Relaxed structures from a DFT study of the ligand transfer O* + GeF4 → O-GeF3* + F*, which hands F to a top Mo atom (originally bonded to 6 O) on bare α-MoO3(010)

They can include metastable forms and reference structures, such as a clean host or a free molecule. Learned potentials proposed many of the starting structures, and made any amorphous part.

A slab (F4GeMo18O54), relaxed in r2SCAN+rVV10 with the first 27 atoms held:
77
Lattice="11.0355 0 0 0 11.7096 0 0 0 22.5" pbc="T T F"
O 2.753 3.767 6
O 6.432 3.767 6
O 10.111 3.767 6
O 2.753 7.671 6
O 6.432 7.671 6
O 10.111 7.671 6
O 2.753 11.574 6
O 6.432 11.574 6
O 10.111 11.574 6
Mo 2.754 3.602 7.657
Mo 6.432 3.602 7.657
Mo 10.111 3.602 7.657
Mo 2.754 7.505 7.657
Mo 6.432 7.505 7.657
Mo 10.111 7.505 7.657
Mo 2.754 11.409 7.657
Mo 6.432 11.409 7.657
Mo 10.111 11.409 7.657
O 2.754 1.868 7.876
O 6.432 1.868 7.876
O 10.111 1.868 7.876
O 2.754 5.771 7.876
O 6.432 5.771 7.876
O 10.111 5.771 7.876
O 2.754 9.674 7.876
O 6.432 9.674 7.876
O 10.111 9.674 7.876
O 0.914 0 8.193
O 0.914 3.886 8.191
O 4.591 3.893 8.18
O 8.273 3.892 8.18
O 0.914 7.801 8.171
O 4.593 7.799 8.179
O 8.271 7.799 8.179
O 4.592 11.702 8.179
O 8.272 11.702 8.179
O 6.432 3.888 10.048
O 2.757 7.791 10.036
O 6.432 7.79 10.044
O 10.107 7.792 10.036
O 2.754 11.697 10.037
O 6.432 11.701 10.046
O 10.11 11.698 10.04
O 2.748 3.89 10.053
O 10.116 3.89 10.055
O 0.914 5.932 10.241
O 4.59 2.018 10.318
O 8.274 2.018 10.324
O 4.591 5.915 10.307
O 8.274 5.915 10.304
O 0.915 9.813 10.266
O 4.594 9.822 10.31
O 8.271 9.822 10.309
O 0.916 2.009 10.406
Mo 0.914 8.086 10.545
Mo 0.914 0.265 10.556
Mo 4.592 0.283 10.567
Mo 8.271 0.282 10.57
Mo 0.914 4.213 10.553
Mo 4.594 4.182 10.572
Mo 8.27 4.184 10.573
Mo 4.593 8.088 10.561
Mo 8.271 8.087 10.56
O 0.915 0.007 12.208
O 4.594 0.129 12.224
O 8.263 0.124 12.227
O 4.603 4.05 12.231
O 8.256 4.057 12.232
O 0.915 4.165 12.224
O 0.914 7.945 12.205
O 4.589 7.939 12.22
O 8.273 7.938 12.219
F 10.481 2.089 13.151
F 2.294 2.087 13.275
Ge 0.831 2.096 14.135
F 0.783 0.733 15.129
F 0.785 3.466 15.118

A slab (F4GeMo18O54), relaxed in r2SCAN+rVV10 with the first 27 atoms held:
77
Lattice="11.0355 0 0 0 11.7096 0 0 0 22.5" pbc="T T F"
O 2.753 3.767 6
O 6.432 3.767 6
O 10.111 3.767 6
O 2.753 7.671 6
O 6.432 7.671 6
O 10.111 7.671 6
O 2.753 11.574 6
O 6.432 11.574 6
O 10.111 11.574 6
Mo 2.754 3.602 7.657
Mo 6.432 3.602 7.657
Mo 10.111 3.602 7.657
Mo 2.754 7.505 7.657
Mo 6.432 7.505 7.657
Mo 10.111 7.505 7.657
Mo 2.754 11.409 7.657
Mo 6.432 11.409 7.657
Mo 10.111 11.409 7.657
O 2.754 1.868 7.876
O 6.432 1.868 7.876
O 10.111 1.868 7.876
O 2.754 5.771 7.876
O 6.432 5.771 7.876
O 10.111 5.771 7.876
O 2.754 9.674 7.876
O 6.432 9.674 7.876
O 10.111 9.674 7.876
O 0.915 -0.001 8.192
O 0.915 3.888 8.191
O 4.591 3.891 8.18
O 8.273 3.894 8.18
O 0.914 7.801 8.172
O 4.593 7.799 8.177
O 8.271 7.799 8.18
O 4.591 11.703 8.18
O 8.272 11.702 8.177
O 6.433 3.889 10.045
O 10.116 3.892 10.048
O 2.755 7.79 10.035
O 6.432 7.789 10.042
O 10.107 7.792 10.04
O 2.754 11.702 10.046
O 6.433 11.7 10.037
O 10.109 11.693 10.036
O 2.749 3.887 10.062
O 4.595 2.018 10.336
O 8.275 2.017 10.31
O 0.914 5.929 10.25
O 4.589 5.915 10.294
O 8.273 5.916 10.31
O 0.915 9.814 10.273
O 4.592 9.819 10.304
O 8.268 9.822 10.308
O 0.901 2.01 10.391
Mo 0.915 8.086 10.547
Mo 0.912 0.267 10.559
Mo 4.595 0.281 10.569
Mo 8.271 0.281 10.562
Mo 0.915 4.208 10.556
Mo 4.597 4.185 10.575
Mo 8.272 4.182 10.568
Mo 4.592 8.085 10.558
Mo 8.27 8.087 10.562
O 0.907 0.024 12.212
O 4.622 0.106 12.223
O 8.27 0.133 12.22
O 8.269 4.041 12.226
O 0.908 4.149 12.226
O 4.626 4.075 12.235
O 0.917 7.944 12.207
O 4.589 7.936 12.217
O 8.271 7.941 12.221
F 2.567 2.094 12.869
F 10.87 2.087 13.662
Ge 1.453 2.112 14.155
F 1.756 0.756 15.112
F 1.738 3.499 15.072

A slab (F4GeMo18O54), relaxed in r2SCAN+rVV10 with the first 27 atoms held:
77
Lattice="11.0355 0 0 0 11.7096 0 0 0 22.5" pbc="T T F"
O 2.753 3.767 6
O 6.432 3.767 6
O 10.111 3.767 6
O 2.753 7.671 6
O 6.432 7.671 6
O 10.111 7.671 6
O 2.753 11.574 6
O 6.432 11.574 6
O 10.111 11.574 6
Mo 2.754 3.602 7.657
Mo 6.432 3.602 7.657
Mo 10.111 3.602 7.657
Mo 2.754 7.505 7.657
Mo 6.432 7.505 7.657
Mo 10.111 7.505 7.657
Mo 2.754 11.409 7.657
Mo 6.432 11.409 7.657
Mo 10.111 11.409 7.657
O 2.754 1.868 7.876
O 6.432 1.868 7.876
O 10.111 1.868 7.876
O 2.754 5.771 7.876
O 6.432 5.771 7.876
O 10.111 5.771 7.876
O 2.754 9.674 7.876
O 6.432 9.674 7.876
O 10.111 9.674 7.876
O 0.914 0 8.192
O 0.915 3.887 8.19
O 4.592 3.891 8.18
O 8.273 3.893 8.18
O 0.914 7.801 8.171
O 4.593 7.799 8.178
O 8.271 7.799 8.179
O 4.591 11.703 8.18
O 8.273 11.702 8.177
O 6.432 3.888 10.048
O 2.756 7.79 10.036
O 6.432 7.789 10.042
O 10.106 7.792 10.037
O 2.753 11.7 10.042
O 6.433 11.701 10.037
O 10.11 11.695 10.037
O 2.749 3.888 10.059
O 10.117 3.891 10.053
O 0.914 5.931 10.244
O 4.592 2.018 10.333
O 8.275 2.017 10.312
O 4.589 5.915 10.297
O 8.273 5.914 10.311
O 0.915 9.812 10.27
O 4.593 9.82 10.303
O 8.269 9.823 10.307
O 0.906 2.009 10.4
Mo 0.914 8.085 10.546
Mo 0.913 0.266 10.557
Mo 4.594 0.28 10.566
Mo 8.271 0.282 10.563
Mo 0.916 4.211 10.557
Mo 4.597 4.184 10.575
Mo 8.272 4.181 10.571
Mo 4.593 8.086 10.558
Mo 8.27 8.088 10.56
O 0.911 0.015 12.211
O 4.615 0.108 12.221
O 8.268 0.132 12.22
O 8.267 4.041 12.23
O 4.618 4.069 12.235
O 0.914 4.16 12.227
O 0.914 7.942 12.206
O 4.589 7.939 12.217
O 8.274 7.942 12.219
F 2.522 2.086 12.952
F 10.775 2.08 13.542
Ge 1.319 2.068 14.153
F 1.536 0.686 15.095
F 1.539 3.426 15.13

A slab (F4GeMo18O54), relaxed in r2SCAN+rVV10 with the first 27 atoms held:
77
Lattice="11.0355 0 0 0 11.7096 0 0 0 22.5" pbc="T T F"
O 2.753 3.767 6
O 6.432 3.767 6
O 10.111 3.767 6
O 2.753 7.671 6
O 6.432 7.671 6
O 10.111 7.671 6
O 2.753 11.574 6
O 6.432 11.574 6
O 10.111 11.574 6
Mo 2.754 3.602 7.657
Mo 6.432 3.602 7.657
Mo 10.111 3.602 7.657
Mo 2.754 7.505 7.657
Mo 6.432 7.505 7.657
Mo 10.111 7.505 7.657
Mo 2.754 11.409 7.657
Mo 6.432 11.409 7.657
Mo 10.111 11.409 7.657
O 2.754 1.868 7.876
O 6.432 1.868 7.876
O 10.111 1.868 7.876
O 2.754 5.771 7.876
O 6.432 5.771 7.876
O 10.111 5.771 7.876
O 2.754 9.674 7.876
O 6.432 9.674 7.876
O 10.111 9.674 7.876
O 0.915 3.899 8.202
O 4.594 3.898 8.176
O 8.276 3.892 8.183
O 0.914 7.795 8.187
O 4.592 7.795 8.182
O 8.273 7.795 8.182
O 4.589 11.704 8.151
O 8.272 11.704 8.157
O 0.91 0.004 8.253
O 2.754 11.708 9.945
O 10.095 11.655 9.941
O 6.42 0.001 9.988
O 2.753 3.908 10.018
O 10.132 3.867 10.039
O 2.744 7.811 10.045
O 6.437 7.779 10.046
O 6.443 3.891 10.058
O 10.118 7.798 10.053
O 1.004 1.935 10.239
O 4.586 2.036 10.288
O 8.291 2.005 10.332
O 4.593 5.916 10.31
O 8.299 5.905 10.311
O 4.608 9.818 10.289
O 8.272 9.817 10.309
O 0.892 9.857 10.293
O 0.913 5.947 10.385
Mo 4.536 0.293 10.517
Mo 0.923 4.209 10.53
Mo 0.832 0.269 10.587
Mo 8.221 0.269 10.569
Mo 4.597 4.179 10.562
Mo 8.281 4.172 10.572
Mo 0.912 8.119 10.566
Mo 4.594 8.091 10.56
Mo 8.269 8.083 10.567
F 10.653 0.776 12.061
O 4.545 0.132 12.173
O 8.073 0.093 12.214
O 0.938 3.937 12.174
O 4.573 4.033 12.22
O 8.285 4.04 12.231
O 8.265 7.936 12.224
O 0.927 8.01 12.227
O 4.587 7.956 12.219
O 1.739 11.576 12.175
F 10.605 10.408 13.671
Ge 0.891 11.473 13.728
F 0.574 1.229 14.503
F 2.045 10.693 14.696

A slab (F4GeMo18O54), relaxed in r2SCAN+rVV10 with the first 27 atoms held:
77
Lattice="11.0355 0 0 0 11.7096 0 0 0 22.5" pbc="T T F"
O 2.753 3.767 6
O 6.432 3.767 6
O 10.111 3.767 6
O 2.753 7.671 6
O 6.432 7.671 6
O 10.111 7.671 6
O 2.753 11.574 6
O 6.432 11.574 6
O 10.111 11.574 6
Mo 2.754 3.602 7.657
Mo 6.432 3.602 7.657
Mo 10.111 3.602 7.657
Mo 2.754 7.505 7.657
Mo 6.432 7.505 7.657
Mo 10.111 7.505 7.657
Mo 2.754 11.409 7.657
Mo 6.432 11.409 7.657
Mo 10.111 11.409 7.657
O 2.754 1.868 7.876
O 6.432 1.868 7.876
O 10.111 1.868 7.876
O 2.754 5.771 7.876
O 6.432 5.771 7.876
O 10.111 5.771 7.876
O 2.754 9.674 7.876
O 6.432 9.674 7.876
O 10.111 9.674 7.876
O 0.916 3.9 8.2
O 4.595 3.898 8.177
O 8.276 3.892 8.182
O 0.914 7.795 8.187
O 4.592 7.795 8.181
O 8.274 7.795 8.183
O 4.588 11.704 8.151
O 8.272 11.704 8.156
O 0.911 0.004 8.253
O 2.753 11.707 9.946
O 10.095 11.654 9.938
O 6.42 0 9.988
O 2.754 3.909 10.017
O 10.133 3.866 10.033
O 2.744 7.811 10.046
O 6.438 7.78 10.046
O 6.444 3.891 10.052
O 10.119 7.799 10.053
O 1.006 1.937 10.232
O 4.586 2.036 10.286
O 8.291 2.005 10.326
O 4.594 5.918 10.308
O 8.3 5.905 10.309
O 4.607 9.819 10.289
O 8.273 9.818 10.312
O 0.892 9.858 10.295
O 0.913 5.945 10.387
Mo 4.535 0.293 10.517
Mo 0.924 4.208 10.528
Mo 0.831 0.272 10.584
Mo 8.22 0.27 10.568
Mo 4.599 4.181 10.558
Mo 8.283 4.172 10.567
Mo 0.913 8.12 10.567
Mo 4.595 8.091 10.56
Mo 8.271 8.083 10.566
F 10.647 0.787 12.052
O 4.545 0.133 12.173
O 8.072 0.098 12.213
O 0.936 3.932 12.172
O 4.58 4.034 12.216
O 8.289 4.035 12.225
O 8.266 7.934 12.224
O 0.928 8.011 12.228
O 4.59 7.956 12.22
O 1.733 11.585 12.178
F 10.6 10.397 13.64
Ge 0.874 11.474 13.724
F 0.531 1.221 14.506
F 2.023 10.703 14.705

A slab (F4GeMo18O54), relaxed in r2SCAN+rVV10 with the first 27 atoms held:
77
Lattice="11.0355 0 0 0 11.7096 0 0 0 22.5" pbc="T T F"
O 2.753 3.767 6
O 6.432 3.767 6
O 10.111 3.767 6
O 2.753 7.671 6
O 6.432 7.671 6
O 10.111 7.671 6
O 2.753 11.574 6
O 6.432 11.574 6
O 10.111 11.574 6
Mo 2.754 3.602 7.657
Mo 6.432 3.602 7.657
Mo 10.111 3.602 7.657
Mo 2.754 7.505 7.657
Mo 6.432 7.505 7.657
Mo 10.111 7.505 7.657
Mo 2.754 11.409 7.657
Mo 6.432 11.409 7.657
Mo 10.111 11.409 7.657
O 2.754 1.868 7.876
O 6.432 1.868 7.876
O 10.111 1.868 7.876
O 2.754 5.771 7.876
O 6.432 5.771 7.876
O 10.111 5.771 7.876
O 2.754 9.674 7.876
O 6.432 9.674 7.876
O 10.111 9.674 7.876
O 0.913 3.9 8.2
O 4.589 3.892 8.183
O 8.269 3.898 8.176
O 0.915 7.794 8.187
O 4.59 7.795 8.183
O 8.272 7.795 8.181
O 4.592 11.704 8.157
O 8.276 11.704 8.152
O 0.918 0.004 8.253
O 2.769 11.654 9.94
O 10.111 11.707 9.946
O 6.445 0 9.989
O 2.731 3.867 10.036
O 10.11 3.909 10.021
O 6.427 7.78 10.046
O 10.12 7.81 10.046
O 6.42 3.891 10.057
O 2.745 7.799 10.054
O 0.823 1.937 10.233
O 4.572 2.004 10.329
O 8.278 2.036 10.291
O 4.564 5.905 10.312
O 8.27 5.917 10.311
O 4.592 9.817 10.311
O 8.257 9.818 10.288
O 0.936 9.858 10.292
O 0.916 5.945 10.393
Mo 8.329 0.293 10.518
Mo 0.906 4.207 10.533
Mo 0.998 0.272 10.584
Mo 4.644 0.269 10.569
Mo 4.581 4.171 10.571
Mo 8.266 4.181 10.563
Mo 0.916 8.121 10.567
Mo 4.594 8.083 10.567
Mo 8.27 8.091 10.56
F 2.216 0.79 12.053
O 4.792 0.095 12.214
O 8.32 0.131 12.174
O 0.893 3.931 12.177
O 4.575 4.035 12.229
O 8.287 4.035 12.222
O 4.599 7.936 12.225
O 0.901 8.015 12.228
O 8.274 7.957 12.22
O 0.097 11.583 12.177
F 2.263 10.42 13.667
Ge 0.95 11.494 13.728
F 1.28 1.252 14.493
F 10.832 10.731 14.711

A slab (F4GeMo18O54), relaxed in r2SCAN+rVV10 with the first 27 atoms held:
77
Lattice="11.0355 0 0 0 11.7096 0 0 0 22.5" pbc="T T F"
O 2.753 3.767 6
O 6.432 3.767 6
O 10.111 3.767 6
O 2.753 7.671 6
O 6.432 7.671 6
O 10.111 7.671 6
O 2.753 11.574 6
O 6.432 11.574 6
O 10.111 11.574 6
Mo 2.754 3.602 7.657
Mo 6.432 3.602 7.657
Mo 10.111 3.602 7.657
Mo 2.754 7.505 7.657
Mo 6.432 7.505 7.657
Mo 10.111 7.505 7.657
Mo 2.754 11.409 7.657
Mo 6.432 11.409 7.657
Mo 10.111 11.409 7.657
O 2.754 1.868 7.876
O 6.432 1.868 7.876
O 10.111 1.868 7.876
O 2.754 5.771 7.876
O 6.432 5.771 7.876
O 10.111 5.771 7.876
O 2.754 9.674 7.876
O 6.432 9.674 7.876
O 10.111 9.674 7.876
O 0.916 3.9 8.199
O 4.595 3.898 8.175
O 8.276 3.892 8.183
O 0.914 7.795 8.19
O 4.592 7.795 8.182
O 8.274 7.795 8.183
O 4.588 11.702 8.154
O 8.272 11.703 8.157
O 0.91 0.004 8.252
O 2.752 11.706 9.948
O 10.095 11.654 9.94
O 6.419 0 9.989
O 2.754 3.909 10.02
O 10.134 3.866 10.037
O 2.745 7.812 10.049
O 6.438 7.78 10.047
O 6.444 3.89 10.057
O 10.118 7.799 10.057
O 1.009 1.937 10.233
O 4.586 2.036 10.287
O 8.292 2.004 10.328
O 4.595 5.916 10.309
O 8.3 5.904 10.312
O 4.609 9.818 10.304
O 8.272 9.817 10.313
O 0.892 9.857 10.291
O 0.913 5.945 10.39
Mo 4.533 0.293 10.519
Mo 0.924 4.208 10.533
Mo 0.829 0.272 10.586
Mo 8.218 0.269 10.57
Mo 4.599 4.179 10.562
Mo 8.283 4.171 10.571
Mo 0.913 8.121 10.566
Mo 4.595 8.089 10.564
Mo 8.27 8.083 10.569
F 10.649 0.796 12.051
O 4.541 0.138 12.176
O 8.072 0.097 12.215
O 0.938 3.934 12.177
O 4.577 4.035 12.22
O 8.289 4.035 12.229
O 4.592 7.945 12.222
O 8.263 7.935 12.226
O 0.929 8.015 12.228
O 1.729 11.575 12.178
F 10.59 10.413 13.654
Ge 0.879 11.472 13.729
F 0.556 1.225 14.506
F 2.025 10.689 14.704
